Simulation summary

DFT (PBE) gives tetragonal U4Si2C3 (space group P4/mmm) a ΔEf of -0.19 eV per atom. r²SCAN+U gives orthorhombic Co2O3 (space group Pbcn) a ΔEf of -1.13 eV per atom. r²SCAN+D4 gives triclinic H2Cl2O5 (space group P1) a ΔEf of -0.24 eV per atom. r²SCAN+rVV10 predicts that monoclinic BiCdS2Br (space group C2/m) has a ΔEf of -0.73 eV per atom. r2SCAN meta-GGA gives PaOs2Si2 (space group I4/mmm) a ΔEf of -0.76 eV per atom. r²SCAN+rVV10 gives monoclinic Rb3IrBr6 (space group P2_1/c) a ΔEf of -1.32 eV per atom. rev-vdW-DF2 predicts that rhombohedral COS (space group R3m) has a ΔEf of -0.52 eV per atom. r2SCAN meta-GGA gives monoclinic CuAu2RhO4 (space group C2/m) a ΔEf of -0.56 eV per atom. DFT (PBEsol) gives tetragonal Tl2BaCl4 (space group I4/mmm) a ΔEf of -1.66 eV per atom. DFT (PBEsol) predicts that monoclinic KLiSi2O5 (space group Cc) has a ΔEf of -2.58 eV per atom. r²SCAN+rVV10 gives orthorhombic TlAuTe2 (space group Cmcm) (no spin) a ΔEf of -0.07 eV per atom. r2SCAN meta-GGA gives monoclinic EuMoO3N (space group Cc) a ΔEf of -2.18 eV per atom. r²SCAN+U predicts that tetragonal FeVO4 (space group I4/mmm) has a ΔEf of -1.81 eV per atom. In experiments on FeVO4 (P-1), the formation enthalpy is -277.72 kcal/mol (298 K). HSEsol predicts that MgZn2BeTe4 (space group I-4) has a ΔEf of -0.64 eV per atom. DFT (PBE) predicts that In2S3 (space group Pmmn) has a ΔEf of -0.51 eV per atom. As measured, In2S3 (I41/amd) has a formation enthalpy of -355.6 kJ/mol, or -0.7371 eV/atom (298 K). r²SCAN+D4 predicts that 3R-MoS2 (space group R3m) has a ΔEf of -1.00 eV per atom. Experiment gives MoS2 (P63/mmc) a formation enthalpy of -275.4 kJ/mol, or -0.9514 eV/atom (298 K). r2SCAN meta-GGA gives orthorhombic Lu6Co2Ga (space group Immm) a ΔEf of -0.26 eV per atom. r2SCAN meta-GGA gives NaCr3V2S8 (space group Cm) a ΔEf of -1.15 eV per atom. DFT (PBE) predicts that ScZr3 (space group Pm-3m) has a ΔEf of 0.03 eV per atom. DFT (PBE) predicts that orthorhombic Cs3TeI (space group Pnma) has a ΔEf of -1.22 eV per atom. r2SCAN meta-GGA predicts that hexagonal VCo3B2 (space group P6/mmm) has a ΔEf of -0.15 eV per atom. r2SCAN meta-GGA predicts that orthorhombic LiAl(CN2)2 (space group Pnnm) has a ΔEf of -0.64 eV per atom. r2SCAN meta-GGA gives tetragonal BaGa2Ge2 (space group I4/mmm) a ΔEf of -0.39 eV per atom. r2SCAN meta-GGA predicts that LaIr2Si (space group Cmcm) has a ΔEf of -1.07 eV per atom.